Zr2Be2I (P-6m2, no. 187), face: (0 0 1) by r2SCAN -> area-averaged γ of the equilibrium crystal shape (ECS) 0.87 J m-2, fraction of the Wulff shape covered by the predominant {hkl} family 55 %, flatness of the Wulff polyhedron 2.84, elongation of the equilibrium morphology 1, ECS sphericity 0.78, energy of formation for a particle 5 nanometres in size -0.248 eV per atom